Calculated properties

r²SCAN+rVV10 predicts that CaTiO3 (perovskite, 8 f.u. cell, 1 Ba in place of Ca, 1 Zr in place of Ti) (a single unstressed quasi-random cell) (remark: not checked against measurements; the perovskite cell's tilts and polarity may come from its cation order) has a formation energy relative to 0.875 perovskite CaTiO3 + 0.125 perovskite BaZrO3 of 147.2 meV per formula unit.